Relaxed structures from a DFT study of Fe on Ga's site next to Li on Ga's site in Ga2O3 (C2/m)

They can include metastable forms and reference structures, such as a clean host or a free molecule. Learned potentials proposed many of the starting structures, and made any amorphous part.

A periodic cell (FeGa66LiO102, charge -2, net moment 5 μB), relaxed in DD-r2SCAN (26.5% exact exchange):
170
Lattice="-3.3153 -4.5262 -11.2031 -1.3831 -12.0698 5.6015 -10.7797 6.0349 -5.6015" pbc="T T T"
Ga -13.379 1.506 -15.153
O -12.951 -4.533 -13.398
O -12.955 -1.519 -13.393
O -12.936 1.507 -13.389
Ga -10.096 -3.01 -12.85
Ga -10.069 0.024 -12.853
O -9.119 -4.527 -12.565
O -9.114 -1.51 -12.573
Ga -13.32 -6.037 -12.247
Ga -13.316 -3.028 -12.244
Ga -13.283 -0.006 -12.24
O -11.435 -6.036 -11.572
O -5.326 -4.542 -11.558
O -11.434 -3.026 -11.566
O -11.426 -0.016 -11.559
O -13.469 -7.542 -10.855
O -7.377 -6.041 -10.839
O -13.476 -4.529 -10.849
O -7.375 -3.063 -10.829
O -13.47 -1.514 -10.846
Ga -11.574 -10.567 -10.156
Ga -11.592 -7.546 -10.172
Ga -5.488 -6.023 -10.17
Ga -11.599 -4.527 -10.175
Ga -5.498 -3.003 -10.165
Ga -11.594 -1.51 -10.172
Ga -11.569 1.504 -10.174
O -9.702 -7.544 -9.867
O -3.585 -6.032 -9.846
O -9.706 -4.531 -9.846
O -9.714 -1.524 -9.826
O -9.687 1.499 -9.822
Ga -8.713 -6.041 -9.551
Ga -8.708 -3.024 -9.559
Ga -8.69 -0.017 -9.575
Ga -8.698 -9.055 -9.544
O -11.948 -12.081 -9.022
O -11.954 -9.048 -9.034
O -5.795 -7.525 -9.025
O -11.946 -6.031 -9.025
O -5.817 -4.523 -9.012
O -11.946 -3.021 -9.019
O -5.805 -1.519 -8.995
O -11.939 0 -9.015
O -11.931 3.012 -9.012
O -8.109 -8.966 -7.871
O -8.111 -12.176 -7.838
O -8.245 -6 -7.804
O -8.265 -3.018 -7.791
O -8.275 -0.008 -7.789
Ga -5.409 -13.577 -7.254
Ga -11.472 -9.083 -7.262
Ga -5.389 -7.545 -7.251
Ga -11.486 -6.039 -7.263
Ga -11.481 -3.021 -7.261
Ga -11.476 -0.002 -7.257
Ga -11.469 3.017 -7.254
Ga -5.473 -10.564 -7.227
Ga -5.38 -4.526 -7.249
Ga -5.376 -1.509 -7.244
O -4.424 -12.066 -6.986
O -10.519 -10.557 -6.997
O -4.418 -9.065 -6.985
O -10.525 -7.547 -6.992
O -4.391 -6.032 -6.972
O -10.501 -4.529 -6.975
O -10.498 -1.513 -6.968
O -10.494 1.505 -6.963
O -10.486 4.526 -6.967
O -4.392 -3.019 -6.948
Li -8.57 -10.578 -6.7
Fe -8.579 -7.632 -6.668
Ga -8.595 1.504 -6.65
Ga -8.582 -13.513 -6.646
Ga -8.594 -4.537 -6.636
Ga -2.501 -3.018 -6.634
Ga -8.596 -1.512 -6.644
O -12.81 -9.044 -5.952
O -12.807 -6.027 -5.96
O -6.704 -4.501 -5.962
O -6.714 -1.505 -5.96
O -6.725 1.502 -5.955
O -6.691 -13.627 -5.941
O -6.643 -10.562 -5.852
O -6.661 -7.502 -5.932
O -8.741 -12.221 -5.182
O -8.734 -8.933 -5.168
O -8.745 -5.969 -5.229
O -2.671 -4.524 -5.242
O -8.759 -3.006 -5.245
O -2.678 -1.5 -5.233
O -8.763 -0.005 -5.241
O -8.759 3.011 -5.246
Ga -6.92 -12.043 -4.589
Ga -6.914 -9.081 -4.582
Ga -12.964 -7.549 -4.563
Ga -6.882 -6.045 -4.566
Ga -6.879 -3.019 -4.572
Ga -6.889 0.002 -4.564
Ga -6.887 3.017 -4.561
O -11.07 -1.515 -4.254
O -11.063 1.508 -4.251
O -4.972 -15.099 -4.231
O -4.995 -12.08 -4.207
O -4.994 -9.042 -4.204
O -11.083 -7.544 -4.23
O -4.977 -6.013 -4.232
O -11.069 -4.537 -4.247
O -4.981 -3.003 -4.232
O -4.993 0.013 -4.227
Ga -4.032 -10.561 -3.954
Ga -10.071 -9.058 -3.97
Ga -10.075 -6.046 -3.967
Ga -10.092 -3.025 -3.961
Ga -10.096 -0.005 -3.954
Ga -10.081 3.014 -3.954
Ga -4.01 -13.579 -3.948
Ga -4.018 -7.536 -3.948
Ga -3.993 -4.511 -3.949
Ga -4.003 -1.491 -3.941
O -7.256 -10.566 -3.371
O -7.191 -7.53 -3.395
O -7.209 -4.517 -3.412
O -7.226 -1.51 -3.415
O -7.239 1.504 -3.41
O -3.552 -13.577 -2.182
O -3.558 -10.558 -2.187
O -9.655 -9.056 -2.186
O -3.549 -7.534 -2.187
O -9.637 -6.038 -2.198
O -3.545 -4.515 -2.188
O -9.641 -3.019 -2.198
O -3.557 -1.501 -2.179
O -3.56 1.498 -2.173
Ga -6.768 -4.523 -1.65
Ga -6.771 -10.56 -1.636
Ga -6.759 -7.54 -1.642
Ga -6.785 -1.507 -1.65
O -5.78 -6.025 -1.359
O -11.869 -4.527 -1.374
O -5.789 -3.01 -1.369
O -5.786 -12.067 -1.332
O -5.784 -9.053 -1.346
Ga -3.896 -12.063 -1.033
Ga -3.894 -9.044 -1.032
Ga -9.97 -7.547 -1.046
Ga -3.889 -6.028 -1.028
Ga -9.977 -4.53 -1.046
Ga -3.892 -3.012 -1.029
Ga -3.902 0.014 -1.019
O -2.023 -9.054 -0.367
O -8.102 -7.545 -0.366
O -2.016 -6.032 -0.361
O -8.106 -4.525 -0.373
O -2.014 -3.012 -0.363
O -10.135 -6.039 0.347
O -4.055 -4.519 0.345
O -4.062 -10.557 0.371
O -4.058 -7.54 0.355
Ga -2.184 -10.569 1.034
Ga -2.195 -7.544 1.047
Ga -2.188 -4.522 1.048
O -6.384 -9.048 1.349
O -6.367 -6.04 1.347
Ga -5.39 -10.542 1.671
Ga -5.372 -7.545 1.694
O -2.532 -12.075 2.191
O -2.49 -9.07 2.175
O -2.5 -6.033 2.181
Ga -2.075 -12.069 3.953

A periodic cell (FeGa66LiO102, net moment 5 μB), relaxed in r2SCAN:
170
Lattice="-3.3555 -4.5596 -11.2827 -1.3864 -12.1589 5.6413 -10.8701 6.0794 -5.6413" pbc="T T T"
Ga -13.526 1.518 -15.258
O -13.069 -4.553 -13.48
O -13.067 -1.516 -13.488
O -13.063 1.517 -13.485
Ga -10.179 -3.031 -12.949
Ga -10.185 0.011 -12.939
O -9.192 -4.552 -12.652
O -9.192 -1.51 -12.656
Ga -13.411 -6.076 -12.325
Ga -13.416 -3.03 -12.332
Ga -13.416 0.003 -12.328
O -11.512 -6.074 -11.649
O -5.395 -4.564 -11.63
O -11.523 -3.035 -11.648
O -11.522 0.002 -11.64
O -13.559 -7.571 -10.892
O -7.448 -6.083 -10.926
O -13.571 -4.572 -10.907
O -7.449 -3.041 -10.922
O -13.58 -1.522 -10.924
Ga -11.665 -7.61 -10.265
Ga -11.671 -4.521 -10.259
Ga -11.682 -10.637 -10.223
Ga -5.557 -6.083 -10.247
Ga -5.565 -3.047 -10.23
Ga -11.689 -1.51 -10.222
Ga -11.684 1.531 -10.239
O -9.768 -7.589 -9.887
O -3.649 -6.08 -9.906
O -9.768 -4.561 -9.907
O -9.774 -1.521 -9.91
O -9.773 1.515 -9.913
Ga -8.775 -9.117 -9.626
Ga -8.771 -6.071 -9.613
Ga -8.776 -3.034 -9.609
Ga -8.784 -0.003 -9.614
O -12.039 -12.15 -9.072
O -11.997 -9.097 -9.065
O -5.915 -7.61 -9.1
O -11.955 -6.067 -9.061
O -5.918 -4.572 -9.077
O -12.029 -3.035 -9.081
O -5.9 -1.526 -9.073
O -12.037 0.009 -9.077
O -12.024 3.051 -9.09
O -8.269 -3.029 -7.851
O -8.309 -12.161 -7.845
O -8.286 -9.123 -7.84
O -8.26 -6.094 -7.846
O -8.312 0.001 -7.845
Ga -5.447 -10.647 -7.311
Ga -11.536 -9.087 -7.293
Ga -5.456 -7.605 -7.334
Ga -5.461 -4.564 -7.302
Ga -11.538 -3.113 -7.301
Ga -5.428 -1.52 -7.296
Ga -11.559 -0.02 -7.305
Ga -11.564 3.037 -7.317
Li -11.567 -6.078 -7.141
O -4.452 -12.163 -7.015
O -10.563 -10.632 -7.02
O -4.464 -9.118 -7.012
O -10.392 -7.639 -7.006
O -4.47 -6.091 -7.012
O -10.527 -4.581 -7.018
O -4.455 -3.054 -7.02
O -10.574 -1.541 -7.025
O -10.575 1.514 -7.019
O -10.569 4.554 -7.002
Ga -8.667 -13.686 -6.688
Ga -8.667 -10.664 -6.668
Fe -8.68 -7.611 -6.7
Ga -8.692 -4.547 -6.695
Ga -2.537 -3.035 -6.687
Ga -8.669 -1.522 -6.691
Ga -8.664 1.518 -6.686
O -6.853 -7.614 -6.062
O -6.778 -13.686 -6.003
O -6.78 -10.645 -5.998
O -12.884 -9.113 -6.017
O -6.797 -4.567 -5.995
O -6.772 -1.512 -5.997
O -6.771 1.521 -5.997
O -12.966 -6.09 -5.903
O -8.832 -12.167 -5.277
O -8.823 -9.149 -5.258
O -8.819 -6.102 -5.271
O -2.705 -4.566 -5.285
O -8.826 -3.024 -5.271
O -2.735 -1.571 -5.283
O -8.832 0.006 -5.282
O -8.827 3.044 -5.281
Ga -6.944 -12.175 -4.591
Ga -6.958 -9.147 -4.57
Ga -13.089 -7.556 -4.606
Ga -6.962 -6.061 -4.58
Ga -6.953 -3.031 -4.596
Ga -6.942 0.004 -4.597
Ga -6.943 3.044 -4.591
O -5.039 -15.206 -4.268
O -5.038 -12.16 -4.278
O -5.048 -9.114 -4.291
O -11.16 -7.606 -4.28
O -5.051 -6.084 -4.286
O -11.157 -4.556 -4.26
O -5.052 -3.049 -4.258
O -11.158 -1.517 -4.261
O -5.038 0.002 -4.258
O -11.159 1.52 -4.265
Ga -4.059 -13.683 -3.977
Ga -4.06 -10.635 -3.981
Ga -10.182 -9.121 -3.969
Ga -4.05 -7.599 -3.982
Ga -10.184 -6.084 -3.993
Ga -4.048 -4.563 -3.988
Ga -10.17 -3.038 -3.975
Ga -4.053 -1.527 -3.982
Ga -10.166 0.001 -3.977
Ga -10.167 3.041 -3.982
O -7.287 -10.659 -3.421
O -7.281 -7.603 -3.448
O -7.312 -4.552 -3.428
O -7.3 -1.512 -3.434
O -7.301 1.525 -3.435
O -3.566 -13.684 -2.217
O -3.57 -10.639 -2.221
O -9.696 -9.12 -2.202
O -3.587 -7.6 -2.213
O -9.703 -6.083 -2.212
O -3.587 -4.566 -2.213
O -9.705 -3.039 -2.194
O -3.591 -1.524 -2.206
O -3.585 1.52 -2.203
Ga -6.827 -7.604 -1.665
Ga -6.824 -4.558 -1.663
Ga -6.821 -1.514 -1.668
Ga -6.805 -10.656 -1.646
O -5.804 -12.169 -1.371
O -5.832 -9.12 -1.387
O -5.84 -6.081 -1.378
O -11.955 -4.556 -1.352
O -5.84 -3.039 -1.361
Ga -3.924 -6.087 -1.052
Ga -10.05 -4.566 -1.054
Ga -3.924 -3.043 -1.054
Ga -3.925 -0.002 -1.052
Ga -3.863 -12.162 -1.04
Ga -3.915 -9.126 -1.046
Ga -10.048 -7.599 -1.047
O -2.03 -9.117 -0.37
O -8.162 -7.592 -0.358
O -2.034 -6.08 -0.365
O -8.162 -4.555 -0.355
O -2.034 -3.044 -0.372
O -4.119 -10.602 0.353
O -4.09 -7.592 0.354
O -10.211 -6.066 0.368
O -4.093 -4.56 0.353
Ga -2.208 -10.68 1.021
Ga -2.195 -7.62 1.035
Ga -2.194 -4.572 1.029
O -6.426 -9.11 1.382
O -6.413 -6.074 1.383
Ga -5.43 -10.634 1.661
Ga -5.418 -7.6 1.662
O -2.545 -9.135 2.194
O -2.555 -6.086 2.198
O -2.584 -12.156 2.259
Ga -2.078 -12.16 4.002
Ga -2.089 -9.126 3.966

A periodic cell (FeGa66LiO102, charge -1, net moment 4 μB), relaxed in r2SCAN:
170
Lattice="-3.3555 -4.5596 -11.2827 -1.3864 -12.1589 5.6413 -10.8701 6.0794 -5.6413" pbc="T T T"
Ga -13.503 1.523 -15.269
O -13.083 -4.551 -13.497
O -13.082 -1.525 -13.488
O -13.069 1.519 -13.488
Ga -10.185 0.005 -12.958
Ga -10.181 -3.034 -12.942
O -9.191 -4.554 -12.658
O -9.189 -1.511 -12.654
Ga -13.407 -6.077 -12.334
Ga -13.418 -3.04 -12.325
Ga -13.41 -0.002 -12.334
O -11.54 -6.04 -11.665
O -5.383 -4.545 -11.645
O -11.522 -3.03 -11.644
O -11.519 -0.002 -11.648
O -13.568 -7.586 -10.935
O -7.445 -6.066 -10.924
O -13.584 -4.542 -10.926
O -7.439 -3.034 -10.928
O -13.578 -1.515 -10.919
Ga -11.644 -10.628 -10.218
Ga -11.661 -7.602 -10.226
Ga -5.56 -6.08 -10.244
Ga -11.684 -4.565 -10.239
Ga -5.547 -3.041 -10.241
Ga -11.684 -1.525 -10.241
Ga -11.689 1.514 -10.242
O -9.848 -7.586 -9.931
O -3.644 -6.067 -9.906
O -9.779 -4.572 -9.898
O -9.772 -1.536 -9.908
O -9.781 1.501 -9.906
Li -8.819 -9.092 -9.722
Ga -8.828 -6.158 -9.657
Ga -8.778 -3.063 -9.631
Ga -8.787 -0.016 -9.611
O -12.095 -12.169 -9.067
O -12.132 -9.114 -9.075
O -5.907 -7.587 -9.071
O -12.103 -6.059 -9.071
O -5.902 -4.554 -9.081
O -12.043 -3.041 -9.078
O -5.901 -1.523 -9.076
O -12.028 -0.009 -9.084
O -12.023 3.035 -9.085
O -8.317 -6.09 -7.864
O -8.303 -3.04 -7.856
O -8.322 -12.125 -7.835
O -8.313 -0.003 -7.841
O -8.377 -8.958 -7.713
Ga -5.444 -10.641 -7.301
Ga -11.575 -9.119 -7.341
Ga -5.442 -7.599 -7.308
Ga -11.586 -6.071 -7.32
Ga -5.442 -4.561 -7.309
Ga -11.574 -3.044 -7.307
Ga -5.444 -1.523 -7.3
Ga -11.574 -0.011 -7.306
Ga -11.568 3.04 -7.306
O -4.451 -12.158 -7.01
O -10.583 -10.628 -7.001
O -4.462 -9.119 -7.002
O -10.588 -7.594 -6.998
O -4.455 -6.079 -7.01
O -10.571 -4.565 -7.025
O -4.453 -3.042 -7.016
O -10.569 -1.531 -7.026
O -10.581 1.512 -7.026
O -10.566 4.559 -7.029
Ga -8.661 -13.671 -6.7
Fe -8.675 -7.615 -6.696
Ga -8.66 -4.558 -6.721
Ga -2.537 -3.039 -6.693
Ga -8.666 -1.523 -6.689
Ga -8.677 1.516 -6.672
Ga -8.689 -10.641 -6.646
O -6.772 -13.67 -6.001
O -6.787 -10.624 -5.999
O -12.903 -9.118 -6.011
O -6.779 -7.602 -5.99
O -12.908 -6.081 -6.001
O -6.79 -4.577 -6.008
O -6.785 -1.525 -5.999
O -6.784 1.51 -5.99
O -8.831 -12.161 -5.268
O -8.84 -6.152 -5.331
O -2.702 -4.559 -5.295
O -8.835 -3.058 -5.29
O -2.711 -1.521 -5.276
O -8.846 -0.005 -5.278
O -8.847 3.023 -5.276
O -8.836 -9.15 -5.226
Ga -6.936 -12.163 -4.588
Ga -6.944 -9.124 -4.571
Ga -13.079 -7.606 -4.602
Ga -6.932 -6.085 -4.587
Ga -6.952 -3.044 -4.585
Ga -6.949 0.002 -4.586
Ga -6.947 3.05 -4.584
O -5.018 -15.192 -4.269
O -5.026 -12.155 -4.263
O -5.034 -9.112 -4.255
O -11.169 -7.615 -4.274
O -5.031 -6.08 -4.284
O -11.149 -4.576 -4.286
O -5.041 -3.038 -4.289
O -11.169 -1.529 -4.268
O -5.036 0.007 -4.259
O -11.199 1.522 -4.271
Ga -4.018 -13.673 -3.981
Ga -4.035 -10.632 -3.969
Ga -10.192 -9.136 -3.954
Ga -4.034 -7.592 -3.959
Ga -10.174 -6.103 -3.99
Ga -4.041 -4.554 -3.992
Ga -10.174 -3.045 -3.985
Ga -4.049 -1.519 -3.966
Ga -10.201 0.007 -3.986
Ga -10.195 3.035 -3.982
O -7.284 -10.649 -3.425
O -7.296 -7.599 -3.431
O -7.308 -4.573 -3.438
O -7.303 -1.519 -3.437
O -7.299 1.52 -3.43
O -3.531 -4.558 -2.251
O -3.591 -13.67 -2.197
O -3.59 -10.627 -2.192
O -9.709 -9.131 -2.193
O -3.578 -7.584 -2.188
O -9.699 -6.09 -2.225
O -9.71 -3.038 -2.216
O -3.575 -1.529 -2.199
O -3.572 1.522 -2.203
Ga -6.829 -1.518 -1.658
Ga -6.833 -10.64 -1.647
Ga -6.831 -7.595 -1.649
Ga -6.825 -4.559 -1.641
O -5.844 -12.162 -1.364
O -5.844 -9.12 -1.368
O -5.833 -6.081 -1.409
O -11.954 -4.563 -1.38
O -5.832 -3.035 -1.425
Ga -10.039 -4.564 -1.052
Ga -3.934 -12.151 -1.039
Ga -3.934 -9.098 -1.029
Ga -10.049 -7.599 -1.038
Ga -3.928 -6.034 -1.013
Ga -3.924 -3.078 -1.021
Ga -3.924 -0.012 -1.042
O -2.034 -9.136 -0.358
O -8.18 -7.629 -0.368
O -2.01 -6.123 -0.354
O -8.188 -4.561 -0.381
O -2.006 -2.995 -0.359
O -10.21 -6.087 0.345
O -4.036 -4.553 0.271
O -4.096 -10.642 0.367
O -4.097 -7.611 0.373
Ga -2.202 -10.641 1.044
Ga -2.217 -7.594 1.047
Ga -2.272 -4.556 1.041
O -6.425 -9.1 1.395
O -6.474 -6.066 1.388
Ga -5.437 -10.618 1.667
Ga -5.472 -7.514 1.659
O -2.544 -12.162 2.203
O -2.537 -9.127 2.207
O -2.567 -6.08 2.218
Ga -2.079 -12.162 3.977
Ga -2.076 -9.122 3.979

A periodic cell (FeGa66LiO102, charge -2, net moment 5 μB), relaxed in r2SCAN:
170
Lattice="-3.3555 -4.5596 -11.2827 -1.3864 -12.1589 5.6413 -10.8701 6.0794 -5.6413" pbc="T T T"
Ga -13.503 1.518 -15.258
O -13.058 -4.566 -13.492
O -13.062 -1.529 -13.487
O -13.044 1.519 -13.483
Ga -10.19 -3.03 -12.944
Ga -10.163 0.028 -12.948
O -9.206 -4.559 -12.656
O -9.202 -1.519 -12.664
Ga -13.438 -6.082 -12.335
Ga -13.434 -3.049 -12.332
Ga -13.401 -0.004 -12.328
O -11.537 -6.081 -11.652
O -5.382 -4.573 -11.638
O -11.536 -3.048 -11.646
O -11.527 -0.015 -11.638
O -13.587 -7.598 -10.934
O -7.448 -6.085 -10.918
O -13.593 -4.563 -10.928
O -7.447 -3.081 -10.91
O -13.588 -1.525 -10.925
Ga -11.677 -10.646 -10.228
Ga -11.695 -7.602 -10.244
Ga -5.544 -6.069 -10.24
Ga -11.7 -4.561 -10.246
Ga -5.554 -3.025 -10.236
Ga -11.695 -1.521 -10.242
Ga -11.67 1.516 -10.244
O -9.789 -7.6 -9.935
O -3.627 -6.076 -9.912
O -9.793 -4.565 -9.914
O -9.8 -1.534 -9.893
O -9.774 1.511 -9.89
Ga -8.78 -9.124 -9.618
Ga -8.791 -6.085 -9.615
Ga -8.788 -3.046 -9.624
Ga -8.767 -0.017 -9.642
O -12.061 -12.17 -9.086
O -12.066 -9.115 -9.1
O -5.863 -7.581 -9.087
O -12.058 -6.077 -9.089
O -5.884 -4.556 -9.076
O -12.058 -3.043 -9.083
O -5.873 -1.528 -9.061
O -12.05 0 -9.079
O -12.043 3.034 -9.076
O -8.181 -12.258 -7.888
O -8.184 -9.04 -7.929
O -8.311 -6.05 -7.857
O -8.33 -3.043 -7.845
O -8.34 -0.009 -7.845
Ga -5.46 -13.678 -7.307
Ga -5.52 -10.642 -7.277
Ga -11.571 -9.152 -7.316
Ga -5.439 -7.599 -7.302
Ga -11.583 -6.087 -7.315
Ga -5.431 -4.558 -7.303
Ga -11.578 -3.045 -7.314
Ga -5.427 -1.519 -7.299
Ga -11.574 -0.003 -7.31
Ga -11.566 3.038 -7.307
O -4.466 -12.156 -7.037
O -10.604 -10.634 -7.049
O -4.459 -9.131 -7.038
O -10.613 -7.606 -7.044
O -4.433 -6.075 -7.024
O -10.591 -4.565 -7.026
O -4.435 -3.04 -7
O -10.588 -1.526 -7.019
O -10.584 1.515 -7.014
O -10.577 4.559 -7.017
Ga -8.658 -13.613 -6.695
Li -8.648 -10.661 -6.732
Fe -8.657 -7.702 -6.73
Ga -8.67 -4.576 -6.682
Ga -2.529 -3.039 -6.681
Ga -8.672 -1.524 -6.693
Ga -8.67 1.515 -6.699
O -6.751 -13.723 -5.981
O -12.916 -9.111 -5.991
O -6.721 -7.563 -5.972
O -12.913 -6.073 -6
O -6.762 -4.536 -6.003
O -6.773 -1.517 -6
O -6.784 1.514 -5.996
O -6.706 -10.638 -5.898
O -8.818 -6.008 -5.265
O -2.7 -4.557 -5.281
O -8.834 -3.027 -5.285
O -2.706 -1.511 -5.272
O -8.837 -0.005 -5.281
O -8.834 3.034 -5.286
O -8.816 -12.299 -5.226
O -8.809 -9.007 -5.214
Ga -6.979 -12.131 -4.621
Ga -6.972 -9.145 -4.617
Ga -13.069 -7.604 -4.594
Ga -6.945 -6.09 -4.6
Ga -6.938 -3.041 -4.603
Ga -6.947 0.002 -4.596
Ga -6.945 3.039 -4.593
O -5.017 -15.209 -4.259
O -11.173 -7.599 -4.259
O -5.023 -6.059 -4.26
O -11.161 -4.569 -4.274
O -5.025 -3.026 -4.261
O -11.161 -1.525 -4.281
O -5.037 0.012 -4.255
O -11.153 1.52 -4.278
O -5.039 -12.168 -4.236
O -5.038 -9.109 -4.232
Ga -4.046 -13.679 -3.973
Ga -4.067 -10.638 -3.979
Ga -10.151 -9.123 -3.998
Ga -4.054 -7.592 -3.974
Ga -10.156 -6.088 -3.995
Ga -4.031 -4.547 -3.975
Ga -10.175 -3.047 -3.987
Ga -4.039 -1.503 -3.967
Ga -10.178 -0.005 -3.979
Ga -10.163 3.037 -3.979
O -7.325 -10.643 -3.399
O -7.263 -7.587 -3.42
O -7.276 -4.549 -3.437
O -7.294 -1.521 -3.44
O -7.308 1.515 -3.435
O -3.573 -13.677 -2.197
O -3.579 -10.636 -2.201
O -9.724 -9.123 -2.202
O -3.57 -7.59 -2.203
O -9.706 -6.083 -2.213
O -3.566 -4.549 -2.203
O -9.708 -3.041 -2.213
O -3.578 -1.511 -2.194
O -3.582 1.51 -2.188
Ga -6.826 -10.637 -1.653
Ga -6.814 -7.595 -1.657
Ga -6.822 -4.556 -1.665
Ga -6.838 -1.517 -1.664
O -5.831 -9.119 -1.358
O -5.826 -6.069 -1.371
O -11.963 -4.561 -1.385
O -5.835 -3.031 -1.38
O -5.833 -12.155 -1.345
Ga -10.048 -7.603 -1.056
Ga -10.056 -4.564 -1.055
Ga -3.927 -12.152 -1.041
Ga -3.926 -9.111 -1.04
Ga -3.92 -6.074 -1.037
Ga -3.923 -3.034 -1.038
Ga -3.934 0.014 -1.028
O -2.038 -9.121 -0.366
O -8.164 -7.601 -0.367
O -2.031 -6.076 -0.36
O -8.168 -4.559 -0.374
O -2.029 -3.034 -0.362
O -10.214 -6.083 0.347
O -4.085 -4.553 0.345
O -4.094 -10.635 0.371
O -4.09 -7.595 0.356
Ga -2.199 -10.646 1.043
Ga -2.21 -7.599 1.056
Ga -2.202 -4.555 1.057
O -6.431 -9.116 1.36
O -6.414 -6.088 1.356
Ga -5.43 -10.621 1.685
Ga -5.41 -7.603 1.712
O -2.558 -12.164 2.207
O -2.517 -9.135 2.191
O -2.525 -6.076 2.199
Ga -2.086 -12.159 3.979
